Simulation summary

HISS gives an ordinary near-interface As–As bond in Al2O3/GaAs(001) (As-terminated substrate) (1.5 Å into the GaAs from interface 2, the lower As-terminated (001) face of GaAs against Al2O3, at a site bonded to 1 Al + 1 As + 2 Ga) (remark: one site in one model; a lower state of another sort isn't counted; a charge may be bound only by the small cell; the same calculation in HSE06 missed its lab check) a (0/-1) charge transition level above the VBM of GaAs of 1.50 eV.
HSE06 gives an interfacial As dangling bond backed by three Ga, with H added, in HfO2/GaAs(110) (1.1 Å inside GaAs from its lower (110) interface with HfO2 (interface 2)) (remark: one site in one model; one charge is only metastable; a lower structure may be missing; the passivant doesn't stay bonded at the defect; the defect moves or rebonds away from this site; a nearby site is lower; a lower state of another sort isn't counted; includes a wider rearrangement of the stack; its depth differs with its charge; this method missed its lab check) a (-1/-2) charge transition level above the VBM of GaAs of 1.34 eV.